DFT results

CrPt6In (space group P4/mmm) by MACE-MPA-0 (machine-learned potential) -> E$_{form}$ -0.3 eV/atom
Ba$_{3}$ZnP$_{2}$O (space group P4/mmm, No. 123), 3 GPa by TASK -> computed band-gap energy 1.4 eV